With r2SCAN, we obtain for intermetallic CeNiZn (P-62m, #189) a highest magnetic moment on any atom of 0.37 μB, a magnetic polarization J of 0.09 T, a modulus of the electron spin polarization P(E_F) of 20 % and an energetic preference for ferromagnetism over the lowest-lying alternative ordering of 4 meV per magnetic atom.